Simulation summary

When an S atom (bonded to H and C, and to Si of the surface) of intact adsorbed MeSH on dried amorphous SiO2, with strained, exposed Si and 1.4 free OH per nm² (coverage 0.69 per nm²) is calculated with PBEsol ΔSCF on r²SCAN+rVV10 geometries (remark: not checked against measurements; one small patch, and a learned potential made the glass; the surface is metastable, as it has a lower form), the core-level S 2p3/2 binding-energy shift (relative to S bonded to H and C in gaseous MeSH) is 1.62 eV. When one added water molecule (whole or as two hydroxyls) in amorphous Ga-Zn oxide (Ga:Zn = 1:5) (charge 0, as two hydroxyls, with O bonded to Zn at 1.95 Å, Zn at 1.96 Å, and O bonded to Zn at 2.02 Å, Ga at 2.05 Å, Zn at 2.06 Å) is calculated with r2SCAN meta-GGA (remark: a learned potential made the glass), the highest harmonic wavenumber of the defect's atoms, with the host held is 3280 cm-1 and the mean Bader charge of that O is -1.30 e. We ran HSE06 hybrid DFT on Ta on W's site beside O on Se's site in free-standing monolayer 2H-WSe2 and found that its most stable charge with Fermi level in mid gap is -1 e, its highest stable charge is 0.00 e and its lowest stable charge is -1 e. When the reaction [C5H4N]* + Mo(PhEt)2 → [C5H4N]Mo(PhEt)* + PhEt (Mo(PhEt)2 = bis(ethylbenzene)molybdenum) at a full inhibitor layer of pyridine (bound by pyridine → C5H4N* + ½ H2; 4.7 per nm²), less one molecule per cell, on clean tungsten (110) surface (slab cell with a surface area of 1.48 nm²) is calculated with r²SCAN+rVV10 (remark: not checked against measurements; from a constrained structure, not a true saddle; the top may be a constrained point on the way into the layer), the activation barrier (from the adsorbed state) is 2.64 eV. When a surface O atom (bonded to 3 Zr, and to Hf of the adsorbate; 0.2 Å below the adsorbate-free surface's top heavy atom) beside the adsorbed product of the step HfCl4 → HfCl3* + Cl* on bare monoclinic ZrO2(-111) (coverage 0.75 per nm²) is calculated with r²SCAN on r²SCAN+rVV10 geometries (remark: the product may have lower forms), the Bader charge of O (ground state) is -1.33 e and the Bader charge of O (with the core hole, counting its charge) is -0.82 e. When SiMe3(NHSiMe3) adsorbed on Si(100)-(2×1), with one H on each dimer atom (intact molecule, surface coverage 0.85 nm^-2) is calculated with r²SCAN+rVV10 (remark: not checked against measurements), the adsorption energy (negative if bound) is -0.48 eV. We ran r²SCAN+rVV10 on a free-standing (010) film of 6 cation layers cut from monoclinic (P21/c) HfO2 (with 1 HCl taken up on each face per 26 Å² cell) (remark: not checked against measurements) and found that its surface stress along the cell's 5.09 Å edge (positive if tensile) is -0.70 N/m, its surface stress perpendicular to the cell's 5.09 Å edge (positive if tensile) is 0.63 N/m and its magnitude of the shear surface stress along the cell's 5.09 Å edge is 2.29 N/m. When the gas-phase dissociative electron attachment e⁻ + Al(CH2Ph)Cl2 → Al(CH2Ph)Cl⁻ + Cl is calculated with PBE0-D3(BJ)//ωB97X-D3(BJ) (remark: not checked against measurements), the thermochemical threshold energy at 0 K is 3.19 eV. When a B atom (in B2H5; bonded to 4 H and B) of reacted B2H6 (split into B2H5 (on O) and H (on Ga)) on amorphous InGaZnO4 with 6.9 OH per nm² (coverage 0.86 per nm²) is calculated with r²SCAN on r²SCAN+rVV10 geometries (remark: one small patch, and a learned potential made the glass; the surface is metastable, as it has a lower form; other products may be lower), the Bader charge of B (ground state) is 1.79 e, the Bader charge of B (with the core hole, counting its charge) is -0.12 e and the adsorbate's gain of Bader electrons with the core hole (which overstates the charge transfer) is 0.19. We ran transition-state theory on optB88-vdW//r²SCAN+rVV10 (no better than guessing on published processes) on the initial uptake of methoxo(methyl)bis(methylcyclopentadienyl)hafnium after the inhibitor butanethiol (100 Pa; a full layer wherever it stays) on clean Cu(111) vs. amorphous HfO₂ with 6.7 OH/nm² (gas-phase precursor at a pressure of 10 Pa) (remark: r2SCAN+rVV10 missed its lab check on sticking probabilities; first steps on ideal surfaces, not a film's selectivity; one patch of a glass that a learned potential made; the limits are for a further step that takes 1 s or no time; this approach missed its lab check on selectivity; uptake on Cu(111) is rough; uptake on HfO2 is rough) and found that its lower limit of log10 of the uptake rate on Cu(111) over that on HfO2 (150 °C) is -24.0, its lower limit of log10 of the uptake rate on Cu(111) over that on HfO2 (250 °C) is -21.4, its upper limit of log10 of the uptake rate on Cu(111) over that on HfO2 (150 °C) is -8.2 and its upper limit of log10 of the uptake rate on Cu(111) over that on HfO2 (250 °C) is -6.4. When gaseous TiCpCl3 (name: trichloro(cyclopentadienyl)titanium) is calculated with binary-encounter-Bethe (BEB) theory on Hartree-Fock orbitals with an ωB97M-V threshold (remark: not checked against measurements; Hartree-Fock's electronic state may differ from DFT's), the total electron-impact ionization cross section at 70 eV is 22.0 Å², the total electron-impact ionization cross section at 100 eV is 21.4 Å², the total electron-impact ionization cross section at 200 eV is 17.0 Å², the total electron-impact ionization cross section at 500 eV is 9.93 Å² and the total electron-impact ionization cross section at 1000 eV is 6.02 Å². When antipolar orthorhombic HfO₂ (Pbca) with 12.5% of the cations replaced by Sc and 6.25% of the anions by F (fully relaxed Hf₂₈Sc₄O₆₀F₄ supercell, one special quasi-random structure) is calculated with r2SCAN meta-GGA (remark: not checked against measurements), the calculated band gap (counting any defect levels) is 4.85 eV.